| Compound | Space group | System | Theory | Remark | Result |
|---|---|---|---|---|---|
| aqueous [Al(HO2)(H2O)5]²⁺ | - | octahedral, singlet, ligand bound by 1 O, protonated at O; ligand, in any protonation state: peroxide | ωB97M-V/SMD//B3LYP-D4 with no outer waters | - | HOMO eigenvalue -10.201 eV; lowest virtual orbital energy ε<sub>L</sub> (possibly a diffuse state) 0.307 eV; implicit solvation energy -998.3 kJ/mol; dipole moment relative to the centre of mass 11.69 D |
| alpha-quartz SiO2 | P3221 | Mg on Si's site next to N on O's site, charge +1, spin 1, about C1 symmetry, nucleus: O with 2 Si at 1.60 to 1.64 Å, 2.82 Å from the atom with the most spin | HSE06 | - | p-orbital spin population in the atom's PAW sphere 0.006 electrons |
| TS of HfI<sub>4</sub>(g) + SiF(OH)(OSiH<sub>3</sub>)<sub>2</sub>(g) → Hf(OSiF(OSiH<sub>3</sub>)<sub>2</sub>)I3(g) + HI(g) | - | singlet path; second reactant: a molecular model of a silanol beside a fluoride; surface modeled: silica | ωB97X-D3(BJ) | another of the model's groups binds in the highest saddle, which may lie too low | Hf-I distance (breaking bond) 3.01 Å; MBO of the breaking Hf–I bond 0.54; H-O distance (breaking bond) 1.46 Å; MBO of the breaking H–O bond 0.18; d(Hf–O) of the forming bond 2.12 Å; Mayer bond order of the incipient Hf···O bond 0.65 |
| gas-phase dissociative electron attachment e⁻ + TiCpCl3 → TiCl3⁻ + Cp | - | - | PBE0-D3(BJ)//ωB97X-D3(BJ) | not checked against measurements | minimum energy thermochemically required for the reaction at 0 K 1.05 eV |